LaZn (Pm-3m), at 6 GPa by PBEsol (remark: without LO-TO splitting) => top zone-centre optical mode 145 cm-1
AlBPSb (P3m1, no. 156) by PET-MAD-S 1.6 (machine-learned potential) (remark: without LO-TO splitting) => top zone-centre optical mode 656 cm-1